LDA predicts that orthorhombic nickel(II) chromate (No. 63) has a maximum distance from Ni to its first-shell neighbors of 1.966 angstrom.
PBEsol predicts that monoclinic CoGeNiSi (No. 11) (+1% biaxial strain in the (010) plane) has a maximum distance from Ni to its first-shell neighbors of 2.781 angstrom and an ε⊥ (normal to the (010) plane) of -1.632 %.
PBE predicts that monoclinic CoNi2RuSi8 (No. 10) (+1.2% biaxial strain in the (001) plane) has a maximum distance from Ni to its first-shell neighbors of 2.411 angstrom and an ε⊥ (normal to the (001) plane) of -0.996 %.
PBE predicts that orthorhombic Co2NiSi6 (No. 71) (at 20 GPa) has a maximum distance from Ni to its first-shell neighbors of 2.275 angstrom and a volume change of -8.919 %.
PBE gives monoclinic ordered NiGe0.25Si0.75 (No. 6) (-1.2% biaxial strain in the (010) plane) a maximum distance from Ni to its first-shell neighbors of 2.777 angstrom and an ε⊥ (normal to the (010) plane) of 1.442 %.
PBEsol predicts that CoNi3Ge2Si2 (Pm) (+2.25% biaxial strain in the (001) plane) has a maximum distance from Ni to its first-shell neighbors of 2.936 angstrom and an ε⊥ (normal to the (001) plane) of -2.224 %.
r2SCAN predicts that Pt2Mo-type VNi2 (Immm) (-1% uniaxial strain along [100]) has a maximum distance from Ni to its first-shell neighbors of 2.535 angstrom and a mean transverse normal strain of 0.321 %.
PBE predicts that monoclinic Au2Ni3Sn2 (No. 8) (-0.8% uniaxial strain along [010]) has a maximum distance from Ni to its first-shell neighbors of 2.805 angstrom and a mean transverse normal strain of 0.347 %.
PBEsol predicts that orthorhombic In5Ni6Pd (No. 44) (+1% biaxial strain in the (001) plane) has a maximum distance from Ni to its first-shell neighbors of 2.719 angstrom and an ε⊥ (normal to the (001) plane) of -0.871 %.
PBEsol predicts that Mn2FeNi9 (Cmmm) (-2% biaxial strain in the (001) plane) has a maximum distance from Ni to its first-shell neighbors of 2.494 angstrom and an ε⊥ (normal to the (001) plane) of 2.194 %.
PBEsol predicts that monoclinic Ge2Ni3Zn3 (No. 6) (+0.5% biaxial strain in the (001) plane) has a maximum distance from Ni to its first-shell neighbors of 2.744 angstrom and an ε⊥ (normal to the (001) plane) of -0.629 %.
LDA predicts that monoclinic Ge2NiPt7Si6 (No. 6) (-1.6% uniaxial strain along [100]) has a maximum distance from Ni to its first-shell neighbors of 2.859 angstrom and a mean transverse normal strain of 0.529 %.
PBE predicts that orthorhombic CoMn2Ni (No. 47) (+0.75% biaxial strain in the (100) plane) has a maximum distance from Ni to its first-shell neighbors of 2.552 angstrom and an ε⊥ (normal to the (100) plane) of -0.028 %.
PBEsol gives monoclinic Fe2MnNi (No. 12) (-1% biaxial strain in the (001) plane) (remark: doubtful) a maximum distance from Ni to its first-shell neighbors of 2.454 angstrom and an ε⊥ (normal to the (001) plane) of 0.716 %.
PBEsol predicts that Ni3Ag3Sn2 (Pmm2) has a maximum distance from Ni to its first-shell neighbors of 3.023 angstrom.
PBEsol gives orthorhombic FeNi2Pd (No. 25) a maximum distance from Ni to its first-shell neighbors of 2.672 angstrom.
PBE gives orthorhombic CoMnNi6 (No. 25) (+3% uniaxial strain along [001]) a maximum distance from Ni to its first-shell neighbors of 2.637 angstrom and a mean transverse normal strain of -0.807 %.
PBE predicts that orthorhombic Fe2NiPt (No. 65) (-2% uniaxial strain along [001]) has a maximum distance from Ni to its first-shell neighbors of 2.623 angstrom and a mean transverse normal strain of 0.471 %.
PBEsol predicts that monoclinic Al3Cu3Ni (No. 8) (-1.5% uniaxial strain along [010]) has a maximum distance from Ni to its first-shell neighbors of 3.077 angstrom and a mean transverse normal strain of 0.807 %.
PBEsol gives orthorhombic CoMnNiPd (No. 25) (+2.25% biaxial strain in the (100) plane) a maximum distance from Ni to its first-shell neighbors of 2.749 angstrom and an ε⊥ (normal to the (100) plane) of -1.282 %.
PBEsol predicts that monoclinic C2Co3Ni (No. 6) (-2.4% biaxial strain in the (001) plane) has a maximum distance from Ni to its first-shell neighbors of 1.913 angstrom and an ε⊥ (normal to the (001) plane) of 3.019 %.
PBE gives monoclinic AlCu3Ni2 (No. 6) (+1.2% biaxial strain in the (001) plane) a maximum distance from Ni to its first-shell neighbors of 2.658 angstrom and an ε⊥ (normal to the (001) plane) of -0.843 %.
LDA predicts that orthorhombic CoCuNiPt (No. 47) (-0.75% biaxial strain in the (100) plane) has a maximum distance from Ni to its first-shell neighbors of 2.539 angstrom and an ε⊥ (normal to the (100) plane) of 0.927 %.
PBEsol gives monoclinic CoFe2Ni (No. 10) (-1% uniaxial strain along [010]) a maximum distance from Ni to its first-shell neighbors of 2.436 angstrom and a mean transverse normal strain of 0.497 %.
PBEsol gives MnP-type NiSi (Pnma) a maximum distance from Ni to its first-shell neighbors of 2.662 angstrom.
PBEsol predicts that orthorhombic Al6CoNiRu4 (No. 65) (+1% biaxial strain in the (001) plane) has a maximum distance from Ni to its first-shell neighbors of 2.966 angstrom and an ε⊥ (normal to the (001) plane) of -0.913 %.
PBE predicts that monoclinic CoNi3Pt4Si8 (No. 6) (+2.4% uniaxial strain along [001]) (remark: doubtful: the result may have an error that comes from the set-up or the analysis) has a maximum distance from Ni to its first-shell neighbors of 2.819 angstrom.
PBE predicts that monoclinic Cu5Ni3Pt2 (No. 12) (+3% uniaxial strain along [100]) has a maximum distance from Ni to its first-shell neighbors of 2.667 angstrom and a mean transverse normal strain of -0.893 %.
PBEsol gives PdNi2 (C2/c) (+0.8% biaxial strain in the (010) plane) a maximum distance from Ni to its first-shell neighbors of 2.625 angstrom and an ε⊥ (normal to the (010) plane) of -0.666 %.
PBE gives monoclinic Cu2NiPt (No. 12) (at 1.5 GPa) a maximum distance from Ni to its first-shell neighbors of 2.668 angstrom and a volume change of -0.799 %.
PBEsol gives orthorhombic FeMnNi5Pd (No. 71) (-1.2% biaxial strain in the (010) plane) a maximum distance from Ni to its first-shell neighbors of 2.553 angstrom and an ε⊥ (normal to the (010) plane) of 0.907 %.
PBEsol gives monoclinic ordered NiGe0.5Si0.5 (No. 4) (-1.6% biaxial strain in the (001) plane) a maximum distance from Ni to its first-shell neighbors of 2.956 angstrom and an ε⊥ (normal to the (001) plane) of 2.672 %.